DFT results

We ran HSE06 (relaxed in HSE06) on H at an interstitial site in low-density amorphous InGaZnO₄, ρ = 5.53 g cm⁻³ (168-atom model no. 8, E_F = E_CBM, chemical potential from ½H₂) (remark: a learned potential made the glass; not checked against measurements) and found that its formation energy at the most stable site (charge +1) is -1.00 eV and its formation energy at the most stable site (charge -1, counting only the hydride at -1) is 0.38 eV.
When an O vacancy in amorphous In-Ga oxide (In:Ga = 2:1) (180-atom sample no. 6, Fermi level at the conduction band minimum, against ½O2) is calculated with HISS (remark: a learned potential made the glass; not checked against measurements; corrected for the glass's own relaxation), the formation energy at the most stable site (charge +2) is 2.24 eV.
When V_O defect in amorphous In-Ga-Zn oxide, In/Ga/Zn = 10/1/1 (177-atom model no. 4, E_F = E_CBM, chemical potential from ½O₂) is calculated with HSE06 (remark: a learned potential made the glass; not checked against measurements; the neutral vacancy may ionise in a larger cell), the formation energy at the most stable site (charge 0) is 2.35 eV.
When interstitial H in amorphous In2O3 (180-atom sample no. 2, Fermi level at the conduction band minimum, against ½H2) is calculated with HSE06 (relaxed in HSE06) (remark: a learned potential made the glass; not checked against measurements), the formation energy at the most stable site (charge +1) is -1.78 eV and the formation energy at the most stable site (charge -1, counting only the hydride at -1) is 1.07 eV.